First-principles data

| Formula | Symmetry | Method | Quadrupole coupling size (Sb) [MHz] | Highest NQR line (Sb) [MHz] |
|---|---|---|---|---|
| PdAu2Sb6 | P-31m | r2SCAN+rVV10 | 60.5 | 16.1 |